DFT results

compound  space group  system  method  remark  isotropic hyperfine constant a of yttrium-89 [MHz]  axial component b of the ⁸⁹Y hyperfine tensor (where A∥ = a + 2b) [MHz]
cubic Y2O3  Ia-3  Al on Y's site next to a vacancy of O, charge -1, spin 1/2, on the Y site with 6 O at a mean 2.28 Å, about C1 symmetry, nucleus: Y with 5 O at 2.24 to 2.36 Å, with the most spin  PBEsol on HSE06 geometries  hardly checked against measurements for such a metal; the orbital term is left out, and may be large; the isotropic part lacks core polarization  -13.8  -3.98